Calculated properties

We ran r2SCAN+rVV10 on the band of the antisymmetric deformation of CH3 bonded to N (2 modes per cell) at the reacting site after the step (O)2Hf(NEtMe)2* + H2O → (O)2Hf(NEtMe)(OH)* + HNEtMe (earlier: Hf(NEtMe)4 binds at O-H and loses NEtMe as HNEtMe, then the grafted group loses NEtMe as HNEtMe to another O-H) on a-SiO₂ surface at a coverage of 4.1 OH/nm² (supercell cross-section 1.5 nm²) (remark: one small patch, and a learned potential made the glass; the product may have lower forms) and found that its fraction of the band's vibrational character from the assigned motion is 77 %.